Simulation summary

| Compound | Case | Method | Remark | Calculated average energy of the second-lowest in-gap majority-spin V d state, referenced to the valence band maximum [eV] | Calculated bottom of the second-lowest majority-spin V d level in the gap (above the valence band edge) [eV] | Calculated top of the second-lowest majority-spin V d level in the gap (above the valence band edge) [eV] | Filling of the second-lowest majority-spin V d level in the gap [%] | Share on V of the second-lowest majority-spin V d level in the gap [%] |
|---|---|---|---|---|---|---|---|---|
| 1.3×10²¹ cm⁻³ V-doped SiC (polytype 4H, P63mc, C-site dopant fraction 2.78%) | supercell with periodic neutral dopants, hexagonal site, 4 nearest-neighbour Si, lattice vectors of the undoped host (r2SCAN), site symmetry m, scalar-relativistic (no SOC) | LAK on r²SCAN geometries | not checked against measurements; another form is close in energy, and other methods may prefer it | 1.52 | 1.02 | 1.71 | 100 | 67 |